Computed values

- lanthanum manganese ruthenium carbide (LaMnRuC₂) [I4̄m2, No. 119], neutral Mn vacancy, 25 atoms/cell: N12 N(E) within ~0.4 eV of E_F 0.696 states/eV per atom, spin polarisation of the electronic states near the Fermi level -4.44 %, net μ_spin per cell 0.795 μ_B, maximum atom-resolved spin moment 0.220 μ_B
- intermetallic Pt₃Ag [I4/mmm, No. 139], Cd incorporated on the Ag sublattice, site fraction 1/8: r²SCAN+SOC N(E) within ~0.4 eV of E_F 0.960 states/eV per atom
- C₃OSc₈Se₃ [R3̄m, No. 166], N incorporated on the C sublattice, site fraction 1/6: r²SCAN+SOC N(E) within ~0.4 eV of E_F 0.373 states/eV per atom
- YScAgCu [P4mm], neutral Y-on-Sc antisite, 32-atom cell: PBEsol N(E) within ~0.4 eV of E_F 0.819 states/eV per atom
- titanium niobium tungsten nitride (TiNbW₄N₆) [Pmm2, No. 25]: HSE06 N(E) within ~0.4 eV of E_F 0.355 states/eV per atom
- Ge₅Mo₃Si₃V [Pm, No. 6]: HSE06 N(E) within ~0.4 eV of E_F 0.203 states/eV per atom
- lanthanum palladium phosphide (LaPd₅P) [P4/mmm, No. 123], Ba incorporated on the La sublattice, site fraction 1/4: PBEsol N(E) within ~0.4 eV of E_F 0.346 states/eV per atom
- titanium boride (Ti₃B₄) [C2/m, No. 12], Cd incorporated on the Ti sublattice (7-fold site), site fraction 1/15: PBEsol N(E) within ~0.4 eV of E_F 0.375 states/eV per atom
- NaSi6 [Cmcm]: HSE03 N(E) within ~0.4 eV of E_F 0.214 states/eV per atom
- PtSTe [C2/m, No. 12]: r²SCAN+rVV10 N(E) within ~0.4 eV of E_F 0.261 states/eV per atom
- intermetallic Sc₄AgCu₂Zn [R3̄m, No. 166], neutral Zn-on-Ag antisite, 32 atoms/cell: PBEsol N(E) within ~0.4 eV of E_F 0.888 states/eV per atom
- Hf5MoN6 [P-62m]: HSE06 N(E) within ~0.4 eV of E_F 0.252 states/eV per atom
- ordered TiS₁.₅Te₀.₂₅Se₀.₂₅ [Cm, No. 8]: optB88-vdW N(E) within ~0.4 eV of E_F 0.320 states/eV per atom
- cadmium tin selenide (Cd₄SnSe₅) [C2/m, No. 12], Al incorporated on the Cd sublattice (site 1 of 2), site fraction 1/12: r²SCAN N(E) within ~0.4 eV of E_F 0.080 states/eV per atom
- intermetallic Ir₂Cu₃Al₅ [C2/m, No. 12], neutral Al vacancy (next to 5 Al, 4 Cu and 2 Ir), 30 atoms/cell: PBEsol N(E) within ~0.4 eV of E_F 0.345 states/eV per atom
- tantalum boride (Ta₃B₂) [P4/mbm, No. 127]: HSE06 N(E) within ~0.4 eV of E_F 0.222 states/eV per atom